Relaxed structures from a DFT study of a Si vacancy near the interface of HfO2/SiO2 on Si(110)

They can include metastable forms and reference structures, such as a clean host or a free molecule. Learned potentials proposed many of the starting structures, and made any amorphous part.

A periodic cell (H8Hf68O260Si243), relaxed in HSE06:
579
Lattice="10.8885 11.549 0 -10.8885 11.549 0 -0.6497 0.8591 35.8661" pbc="T T T"
Si 2.489 5.898 0.095
Si 6.78 8.051 0.24
Si 2.57 9.897 0.241
Si 2.419 17.429 0.192
Si 1.226 7.929 0.308
Si -4.116 7.987 0.316
Si -8.327 9.89 0.268
Si -2.849 17.588 0.291
Si 1.19 19.486 0.338
Si -2.788 6.019 0.365
Si -2.964 10.071 0.359
Si 7.975 10.102 0.368
Si -4.097 15.54 0.36
Si 6.821 15.56 0.419
Si -4.373 11.961 0.541
Si -2.76 13.625 0.524
Si -8.267 13.731 0.521
Si 2.635 13.715 0.498
Si -9.614 11.818 0.604
Si 1.263 11.811 0.562
Si 6.609 12.008 0.6
Si 8.236 13.7 0.624
Si 1.141 15.512 0.56
Si 1.207 4.032 0.656
Si 4.1 6.015 1.828
Si 5.359 7.971 2.136
Si 3.948 17.536 2.101
Si -5.557 7.926 2.21
Si -6.977 9.818 2.24
Si 3.918 9.84 2.21
Si -1.451 6.005 2.349
Si -0.126 7.962 2.273
Si -1.536 9.889 2.279
Si -5.511 15.635 2.28
Si 5.378 15.647 2.31
Si -1.54 17.56 2.287
Si -0.149 19.499 2.304
Si -1.533 21.442 2.312
Si -5.689 11.777 2.423
Si -0.103 11.755 2.45
Si 5.22 11.793 2.42
Si -1.44 13.677 2.431
Si -6.931 13.757 2.427
Si 3.961 13.756 2.412
Si -0.091 0.227 2.492
Si -1.273 2.254 2.532
Si -0.181 15.633 2.455
Si 0.099 4.241 2.685
Si 2.603 17.559 4.125
Si -2.841 6.01 4.241
Si -4.245 7.898 4.183
Si 6.579 7.876 4.156
Si 1.168 7.975 4.21
Si -8.302 9.826 4.215
Si -2.87 9.814 4.219
Si 2.587 9.822 4.181
Si 7.978 9.801 4.229
Si -4.236 15.635 4.245
Si -2.885 17.554 4.213
Si 1.205 19.468 4.224
Si -4.229 11.735 4.257
Si -9.612 11.783 4.339
Si 1.256 11.759 4.303
Si 6.68 11.761 4.255
Si -2.903 13.682 4.264
Si 2.551 13.731 4.283
Si 8.042 13.703 4.278
Si -8.296 13.766 4.342
Si 6.693 15.638 4.253
Si 1.216 15.663 4.316
Si 1.563 4.334 4.638
Si 3.571 5.718 5.964
Si 5.063 7.723 5.971
Si -5.594 7.872 6.11
Si -6.942 9.787 6.142
Si 3.929 9.783 6.108
Si 5.29 11.728 6.142
Si -5.656 15.579 6.128
Si 5.298 15.599 6.145
Si -1.536 17.54 6.14
Si 3.925 17.514 6.102
Si -1.539 21.352 6.147
Si -1.483 2.144 6.201
Si -1.502 5.984 6.173
Si -0.136 7.895 6.159
Si -1.52 9.814 6.155
Si -5.577 11.696 6.172
Si -0.161 11.745 6.157
Si 10.724 11.738 6.174
Si -6.916 13.612 6.206
Si -1.521 13.682 6.178
Si 3.942 13.67 6.164
Si -0.168 15.622 6.22
Si -0.15 19.443 6.153
Si -0.11 4.082 6.291
Si 6.48 7.807 7.928
Si -4.272 7.877 8.043
Si 7.898 9.746 8.016
Si -9.669 11.722 8.045
Si 1.227 11.736 8.026
Si -2.935 17.522 8.023
Si 2.533 5.913 8.092
Si -2.894 5.971 8.06
Si 1.231 7.886 8.068
Si -8.306 9.807 8.072
Si -2.904 9.793 8.076
Si 2.58 9.81 8.052
Si -4.243 11.731 8.087
Si 6.63 11.739 8.059
Si -8.32 13.656 8.1
Si -2.904 13.676 8.095
Si 2.573 13.674 8.075
Si 8.008 13.67 8.112
Si -4.284 15.595 8.05
Si 1.207 15.593 8.138
Si 6.641 15.589 8.072
Si 2.578 17.505 8.066
Si 1.224 19.44 8.063
Si 1.18 4.011 8.242
Si -1.477 5.981 9.924
Si 5.221 7.862 9.923
Si -0.199 11.72 9.858
Si -1.502 17.535 9.887
Si -1.593 21.32 9.938
Si -0.231 23.237 9.857
Si -1.507 2.092 10.036
Si 3.901 5.908 10.032
Si -5.645 7.873 9.957
Si -0.139 7.901 9.971
Si -6.984 9.81 10.035
Si -1.532 9.801 9.981
Si 3.9 9.813 10.016
Si -5.624 11.734 9.989
Si 5.258 11.741 9.969
Si -7.003 13.661 10.041
Si -1.496 13.664 10.003
Si 3.887 13.676 10.023
Si -5.596 15.557 10.003
Si 5.302 15.566 10.007
Si 3.91 17.469 10.031
Si -0.16 19.448 9.956
Si -0.196 4.038 10.136
Si -0.178 15.614 10.058
Si -9.799 11.702 11.741
Si 1.112 11.722 11.743
Si -2.811 5.988 11.806
Si -4.193 7.867 11.783
Si 6.68 7.86 11.751
Si 2.355 13.708 11.845
Si -4.045 15.556 11.794
Si 6.846 15.56 11.803
Si -2.819 17.534 11.783
Si 1.237 7.85 11.876
Si -2.859 9.81 11.935
Si 8.009 9.803 11.92
Si 6.644 11.748 11.85
Si -4.223 11.753 11.859
Si -8.544 13.688 11.855
Si 1.223 19.399 11.865
Si 2.53 5.918 11.987
Si -8.389 9.824 11.96
Si 2.507 9.83 11.953
Si -2.79 13.595 11.969
Si 8.078 13.583 11.987
Si 2.531 17.477 11.98
Si 1.014 15.609 12.114
Si 1.02 4.046 12.159
Si -5.531 15.631 13.514
Si 5.359 15.64 13.52
Si -5.749 11.966 13.601
Si 5.129 11.968 13.6
Si -7.068 13.871 13.593
Si 3.822 13.884 13.592
Si -5.519 7.998 13.674
Si 5.366 7.994 13.656
Si -6.812 9.907 13.73
Si 4.078 9.906 13.731
Si -0.145 11.701 13.69
Si -0.157 23.244 13.692
Si -1.616 5.979 13.806
Si 4.063 5.989 13.79
Si -0.087 7.767 13.781
Si -1.407 9.674 13.832
Si -1.627 17.529 13.786
Si 4.058 17.545 13.791
Si -0.098 19.317 13.771
Si -1.421 21.22 13.819
Si -1.688 1.883 14.107
Si -1.678 13.436 14.097
Si -0.462 15.529 14.133
Si -0.459 3.972 14.154
O -9.682 11.848 14.66
O 1.217 11.857 14.659
H 5.854 12.217 14.846
H -2.601 6.192 14.901
O 6.343 8.328 14.933
H -5.049 12.205 14.864
H -2.617 17.737 14.879
O -4.554 8.334 14.958
O -7.605 14.316 15.121
O 3.281 14.325 15.119
O 0.82 7.784 15.184
O -5.265 15.486 15.181
O 5.621 15.499 15.187
O 0.807 19.339 15.175
O 3.505 5.46 15.28
O -2.152 9.321 15.266
O 3.498 17.016 15.281
O -2.157 20.871 15.259
O -7.057 9.694 15.355
O 3.836 9.675 15.356
O -2.652 13.016 15.387
O 8.23 13.011 15.397
O 0.224 15.772 15.641
O 0.23 4.209 15.66
Si -6.785 15.566 15.833
Si 4.099 15.575 15.835
Si -3.626 9.224 15.927
Si 7.256 9.218 15.917
O -4.041 10.786 16.11
O 6.836 10.778 16.106
Si -9.657 11.522 16.229
Si 1.245 11.523 16.226
O 0.422 10.139 16.36
O 0.408 21.688 16.367
Si 0.907 8.61 16.559
Si -3.272 12.13 16.62
Si 7.606 12.12 16.623
Si 0.898 20.159 16.553
Si -7.469 9.893 16.881
Si 3.429 9.889 16.882
O -8.214 11.333 16.915
O 2.69 11.333 16.905
O -10.395 12.685 17.008
O 0.506 12.679 17.012
Si -0.148 4.487 17.193
O 2.399 8.665 17.183
Si -0.151 16.038 17.179
O 2.392 20.213 17.171
O -3.709 8.487 17.345
O 7.168 8.478 17.334
O -1.509 16.915 17.345
O -1.502 5.37 17.351
O -6.843 15.458 17.421
O 4.041 15.463 17.422
O -4.351 12.965 17.519
O 6.53 12.955 17.525
O 8.78 11.639 17.632
O -2.098 11.652 17.631
O -0.069 8.026 17.675
O -0.072 19.568 17.672
O -0.48 3.153 18.035
O 1.039 5.247 17.989
O -0.477 14.7 18.017
O 1.033 16.797 17.981
O -6.388 9.906 18.084
O 4.507 9.906 18.087
Si 0.473 1.918 18.394
Si 0.477 13.47 18.392
O -3.843 5.886 18.64
O -3.848 17.431 18.638
Si -2.256 5.751 18.705
Si -2.26 17.296 18.701
O -8.96 13.854 19
O 1.931 13.86 19.002
Si -4.371 13.354 19.1
Si 6.515 13.35 19.104
O -1.912 7.325 19.157
Hf -4.037 7.939 19.176
Si -0.415 8.001 19.23
O -1.917 18.872 19.15
Hf -4.042 19.483 19.169
Si -0.419 19.544 19.225
O -3.586 14.72 19.335
O 7.3 14.718 19.335
Hf -7.24 15.262 19.337
Hf 3.649 15.264 19.338
Hf -1.766 11.135 19.485
Hf 9.118 11.129 19.486
O -0.108 1.003 19.633
Si 1.238 5.54 19.59
Si -6.667 9.485 19.645
Si 4.22 9.483 19.646
O -0.106 12.561 19.634
Si 1.233 17.083 19.584
O -6.116 7.911 19.666
O 4.769 7.909 19.663
O -5.878 13.606 19.742
O 5.009 13.605 19.747
O 2.823 5.565 19.816
O 2.818 17.111 19.811
O -3.169 9.626 19.871
O 7.713 9.622 19.867
O 0.582 6.982 19.977
O -0.514 9.439 19.962
O -3.62 12.167 19.96
O 7.267 12.164 19.965
O 0.576 18.525 19.974
O -0.518 20.982 19.96
O -1.901 4.984 20.085
O -8.153 9.803 20.131
O 2.734 9.804 20.131
O -1.903 16.535 20.084
O 0.566 4.372 20.472
O 0.561 15.917 20.468
O -5.878 16.331 20.499
O 5.011 16.337 20.499
Hf -3.901 4.554 20.719
O -5.648 10.137 20.711
O 5.235 10.131 20.718
Hf -3.902 16.102 20.72
O -4.192 6.724 21.008
O -4.196 18.271 21.008
Hf -9.278 13.005 21.062
Hf 1.611 13.01 21.064
O -7.891 14.493 21.119
O 2.999 14.495 21.123
Hf 4.487 6.645 21.415
Hf 4.49 18.197 21.419
O -1.854 11.292 21.524
O 9.032 11.284 21.524
Hf -3.973 10.768 21.589
Hf 6.912 10.762 21.59
O -7.716 12.029 21.793
O 3.172 12.032 21.795
Hf -0.798 4.66 21.921
Hf -0.799 16.217 21.92
O 3.091 7.97 22.023
O -10.169 11.198 21.982
O 0.721 11.201 21.983
Hf -6.299 13.652 21.97
Hf 4.588 13.652 21.975
O 3.09 19.519 22.024
O -1.346 7.457 22.096
Hf -8.405 9.997 22.14
Hf 2.485 9.999 22.141
O -4.502 14.613 22.058
O 6.387 14.613 22.057
O -1.348 18.997 22.098
Hf -0.897 9.44 22.228
Hf -0.9 20.981 22.227
O -2.817 5.032 22.515
O -2.82 16.58 22.516
O -3.101 9.215 22.586
O -5.231 12.008 22.621
O 5.657 12.006 22.622
O -3.1 20.758 22.585
O -1.445 2.881 22.696
O -1.443 14.438 22.7
O 1.01 2.157 22.812
O 3.396 5.58 22.788
Hf -3.155 7.129 22.804
O 1.011 13.709 22.814
O 3.397 17.132 22.79
Hf -3.159 18.673 22.808
O 0.947 8.785 22.939
O 0.945 20.331 22.938
O 0.513 5.554 22.983
O 0.517 17.103 22.982
O -5.284 7.4 23.098
O 5.603 7.396 23.101
Hf -0.752 12.434 23.233
Hf 10.135 12.428 23.232
Hf 1.779 6.978 23.445
Hf 1.779 18.528 23.449
O -7.131 14.442 23.71
O 3.752 14.449 23.713
Hf -3.315 14.458 23.75
Hf 7.572 14.453 23.747
O -7.106 10.02 23.757
O 3.782 10.018 23.761
O -1.098 10.499 23.888
O -2.658 12.532 23.878
O 8.231 12.527 23.882
O -1.099 22.041 23.886
O 5.974 16.236 24.448
O -4.91 16.232 24.453
Hf -6.876 16.39 24.525
Hf 4.009 16.393 24.528
Hf -6.012 8.492 24.619
Hf 4.877 8.488 24.621
O -4.61 10.125 24.629
O 6.279 10.121 24.625
Hf -5.924 11.678 24.57
Hf 4.967 11.674 24.572
O -2.559 6.721 24.745
Hf -8.98 13.847 24.726
Hf 1.909 13.852 24.73
O 3.331 7.107 24.829
O -4.835 13.418 24.805
O 6.047 13.421 24.795
O -2.559 18.269 24.752
O 3.331 18.66 24.831
O -10.693 12.701 25.002
O 0.196 12.708 25.003
O -7.762 12.329 25.247
O 2.092 4.279 25.26
O 3.131 12.333 25.25
O 2.087 15.832 25.264
O 0.691 6.808 25.353
Hf -2.615 10.539 25.407
Hf 8.275 10.534 25.405
O 0.686 18.354 25.36
O -2.947 3.52 25.644
O -2.94 15.068 25.648
Hf -3.746 5.449 26.007
O -5.029 7.088 25.996
O -1.207 9.198 25.986
Hf -3.742 16.993 26.017
O -5.027 18.633 26
O -1.2 20.75 25.991
Hf -1.09 7.326 26.108
Hf -1.093 18.876 26.117
O -1.991 12.025 26.465
O 8.896 12.015 26.47
O -6.39 9.228 26.588
O 4.503 9.228 26.595
O -5.65 11.804 26.629
O 5.251 11.809 26.632
O 3.899 5.412 26.651
Hf -4.444 13.891 26.747
Hf 6.433 13.903 26.738
O 3.892 16.964 26.654
Hf 1.759 5.681 26.795
Hf 1.755 17.23 26.801
O -9.287 13.603 26.873
O 1.6 13.609 26.88
Hf -10.986 12.071 27.044
Hf -0.098 12.085 27.045
O -3.529 9.869 27.081
O 7.356 9.851 27.07
O -6.476 14.111 27.209
O 4.403 14.121 27.204
O -2.304 6.137 27.316
O -2.305 17.685 27.327
O -9.158 10.838 27.373
O 1.731 10.845 27.36
Hf -7.64 12.353 27.404
Hf 3.25 12.358 27.403
O -4.654 15.818 27.415
O 6.223 15.832 27.404
Hf -6.436 7.339 27.458
Hf 4.458 7.337 27.463
O 0.149 4.684 27.555
O 2.445 7.545 27.605
O 0.147 16.236 27.576
O 2.44 19.095 27.609
Hf -5.184 10.211 27.909
Hf 5.713 10.207 27.912
O -0.129 7.428 27.973
O -0.132 18.978 27.984
Hf 1.117 9.053 28.256
Hf 1.117 20.595 28.277
Hf -6.489 15.736 28.428
Hf 4.4 15.741 28.434
O -0.421 1.764 28.471
O 2.461 4.56 28.465
O -0.493 10.47 28.483
O -4.05 13.148 28.505
O 6.821 13.208 28.513
O -0.424 13.325 28.475
O 2.461 16.112 28.473
O -0.494 22.012 28.495
Hf 1.04 3.052 28.684
Hf 1.037 14.609 28.7
O -5.555 8.509 28.929
O 5.347 8.505 28.938
Hf -1.117 5.683 28.968
O -6.609 11.436 29.007
O 4.286 11.442 29.004
Hf -1.118 17.238 28.985
O -5.984 17.614 29.031
O 4.901 17.62 29.032
O -8.255 13.387 29.253
O 2.635 13.393 29.256
O 8.032 11.303 29.641
O -2.624 4.617 29.71
O -2.821 11.292 29.704
O -2.63 16.184 29.734
Si -1.393 22.203 29.841
Si -1.346 10.663 29.857
Si -3.571 12.701 29.969
Si 7.31 12.717 29.957
O 0.195 4.35 30.109
O 1.756 9.007 30.055
O 0.197 15.906 30.138
O 1.743 20.519 30.083
O -6.214 14.844 30.33
O 4.669 14.856 30.346
O -1.698 20.739 30.349
O -1.593 9.2 30.398
O -1.172 6.748 30.632
Hf -5.522 7.243 30.632
Hf 5.355 7.227 30.64
Hf -6.787 12.69 30.581
Hf 4.107 12.696 30.576
O 8.341 13.741 30.629
O -2.562 13.754 30.633
O -1.163 18.313 30.648
O -0.433 11.526 30.865
O -4.864 12.456 30.897
O 6.029 12.466 30.898
O -0.515 23.049 30.892
O -3.661 7.617 31.009
Si -2.704 3.746 31.056
Si -2.718 15.303 31.075
O -3.675 19.112 31.066
Si -2.095 7.921 31.214
Si -2.114 19.467 31.222
O -6.891 8.413 31.378
O 3.978 8.389 31.377
Si 2.387 8.51 31.475
Si 2.406 20.05 31.499
O 0.441 2.32 31.609
Si 0.061 3.901 31.676
O 0.441 13.89 31.655
Si 0.055 15.469 31.71
Si -5.7 15.603 31.724
Si 5.21 15.616 31.731
O -6.062 17.148 31.704
O 4.861 17.165 31.709
O 1.739 7.075 31.854
O -4.102 15.464 31.88
O 6.807 15.466 31.867
O 1.811 18.605 31.919
O -1.484 4.089 32.089
O -7.595 11.793 32.125
O 3.304 11.795 32.116
Si -11.113 12.472 32.129
Si -0.202 12.47 32.136
O -1.498 15.643 32.11
O 1.121 4.667 32.619
O 2.004 9.532 32.653
O 1.104 16.231 32.671
O 2.009 21.075 32.67
O -1.907 8.297 32.775
O -6.458 14.681 32.843
O -1.885 19.896 32.766
O -1.587 12.671 32.94
O 4.481 14.706 32.875
O 9.312 12.748 32.967
Si 1.281 6.207 33.125
Si -8.607 11.044 33.139
Si 2.296 11.044 33.131
O -10.029 11.794 33.094
O 0.879 11.806 33.114
Si 1.303 17.765 33.189
O -0.179 6.59 33.671
O -0.161 18.198 33.682
Si -1.283 7.668 34.099
Si -1.29 19.251 34.097
O 2.297 6.438 34.379
Si -1.896 12.726 34.516
Si 9.034 12.788 34.549
Si -6.516 14.645 34.471
Si 4.446 14.675 34.502
O 2.286 17.98 34.482
O -8.148 10.966 34.704
O 2.773 10.963 34.689
O -2.424 6.9 34.941
H 5.243 8.896 34.905
O -2.674 11.359 34.929
O 8.256 11.419 34.944
O -2.72 14.062 34.932
O -2.443 18.454 34.898
H -5.64 8.758 34.974
O -0.574 8.828 34.978
O -5.84 13.275 35.025
O 8.242 14.128 35.016
O -8.049 14.667 34.977
O 2.906 14.657 34.99
O -5.74 15.99 34.962
O 5.201 16.03 34.997
O -0.614 20.402 35.013
O 5.174 13.339 35.071
O -0.419 1.317 35.239
O -0.474 12.851 35.232
H -0.444 16.188 35.282
H -0.533 4.71 35.522
